Calculated properties

When TaTiW₆ (No. 123) is calculated with GGA-PBEsol, the C44 is 97.50 GPa, the Poisson's ratio (Hill) is 0.325, the isotropic aggregate VP is 4.944 km s⁻¹, the transverse wave speed cT in a polycrystalline solid is 2.516 km s⁻¹ and the Debye temperature from elastic constants is 334.6 K.
We ran GGA-PBEsol on HgInSbSe (No. 160) and found that its C44 is 15.90 GPa, its Poisson's ratio (Hill) is 0.327, its isotropic aggregate VP is 3.169 km s⁻¹, its transverse wave speed cT in a polycrystalline solid is 1.607 km s⁻¹ and its Debye temperature from elastic constants is 168.9 K.
We ran PET-MAD-S 1.6 (machine-learned potential) on ZrSi₃C₄ (No. 115) (remark: doubtful: the cell is unstable against strain in DFT) and found that its C44 is 71.26 GPa, its Poisson's ratio (Hill) is 0.289, its isotropic aggregate VP is 8.947 km s⁻¹, its transverse wave speed cT in a polycrystalline solid is 4.871 km s⁻¹ and its Debye temperature from elastic constants is 712.4 K.
We ran GGA-PBEsol on ZnCN₂ (No. 166) and found that its C44 is 10.76 GPa, its maximum zone-centre vibrational frequency of the computational cell is 2073 1/cm and its Poisson's ratio (Hill) is 0.378.
When Sc₃In₄Si₂ (No. 189) is calculated with PET-MAD-S 1.6 (machine-learned potential), the C44 is 16.54 GPa, the Poisson's ratio (Hill) is 0.378, the isotropic aggregate VP is 4.215 km s⁻¹, the transverse wave speed cT in a polycrystalline solid is 1.868 km s⁻¹ and the Debye temperature from elastic constants is 226.7 K.
When AgCuIn2S4 (I-42m) is calculated with PET-OMat-S (machine-learned potential), the C44 is 26.81 GPa, the Poisson's ratio (Hill) is 0.354, the isotropic aggregate VP is 4.241 km s⁻¹, the transverse wave speed cT in a polycrystalline solid is 2.018 km s⁻¹ and the Debye temperature from elastic constants is 236.5 K.
When In₂AlNAs₂ (No. 119) is calculated with PET-OMat-S (machine-learned potential), the C44 is 41.40 GPa, the Poisson's ratio (Hill) is 0.288, the calculated Vickers hardness (empirical relation) is 5.194 GPa, the isotropic aggregate VP is 4.727 km s⁻¹, the transverse wave speed cT in a polycrystalline solid is 2.580 km s⁻¹ and the Debye temperature from elastic constants is 303.4 K.
We ran MACE-MPA-0 (machine-learned potential) on TiTaGaC (P-3m1) and found that its C44 is 118.8 GPa, its Poisson's ratio (Hill) is 0.241, its isotropic aggregate VP is 5.834 km s⁻¹, its transverse wave speed cT in a polycrystalline solid is 3.407 km s⁻¹ and its Debye temperature from elastic constants is 465.4 K.
We ran PET-MAD-S 1.6 (machine-learned potential) on Mg2HfZrRh4 (P4/mmm) and found that its C44 is 78.46 GPa, its Poisson's ratio (Hill) is 0.307, its isotropic aggregate VP is 5.135 km s⁻¹, its transverse wave speed cT in a polycrystalline solid is 2.709 km s⁻¹ and its Debye temperature from elastic constants is 358.6 K.
We ran PET-OMat-S (machine-learned potential) on ZrRu4Zn2Ge (P4/mmm) and found that its C44 is 92.64 GPa, its Poisson's ratio (Hill) is 0.310, its isotropic aggregate VP is 5.467 km s⁻¹, its transverse wave speed cT in a polycrystalline solid is 2.868 km s⁻¹ and its Debye temperature from elastic constants is 390.1 K.
We ran PET-OMat-S (machine-learned potential) on BaYCu₂Ge₂ (No. 164) and found that its C44 is 28.35 GPa, its Poisson's ratio (Hill) is 0.268, its isotropic aggregate VP is 4.172 km s⁻¹, its transverse wave speed cT in a polycrystalline solid is 2.350 km s⁻¹ and its Debye temperature from elastic constants is 275.8 K.
When NiCu2Al (P4/mmm) is calculated with SevenNet-l3i5 (machine-learned potential), the C44 is 69.53 GPa and the Poisson's ratio (Hill) is 0.359.
We ran MACE-MPA-0 (machine-learned potential) on Mg₃AuGa₃Ge₂ (No. 189) and found that its C44 is 17.90 GPa, its Poisson's ratio (Hill) is 0.363, its isotropic aggregate VP is 3.646 km s⁻¹, its transverse wave speed cT in a polycrystalline solid is 1.689 km s⁻¹ and its Debye temperature from elastic constants is 212.8 K.
We ran DFT-LDA on Ag3VTe4 (P-43m) and found that its C44 is 7.77 GPa, its Poisson's ratio (Hill) is 0.326, its isotropic aggregate VP is 2.471 km s⁻¹, its transverse wave speed cT in a polycrystalline solid is 1.257 km s⁻¹ and its Debye temperature from elastic constants is 136.5 K.
We ran PET-OMat-S (machine-learned potential) on ZnTl₂SnAs₄ (No. 121) and found that its C44 is 29.24 GPa, its Poisson's ratio (Hill) is 0.296, its isotropic aggregate VP is 3.316 km s⁻¹, its transverse wave speed cT in a polycrystalline solid is 1.783 km s⁻¹ and its Debye temperature from elastic constants is 192.6 K.
When NaCu₂PSe₄ (No. 121) is calculated with PET-OMAD-S (machine-learned potential), the C44 is 21.66 GPa, the maximum zone-centre vibrational frequency of the computational cell is 381.9 1/cm, the Poisson's ratio (Hill) is 0.350, the isotropic aggregate VP is 3.953 km s⁻¹, the transverse wave speed cT in a polycrystalline solid is 1.899 km s⁻¹ and the Debye temperature from elastic constants is 227.2 K.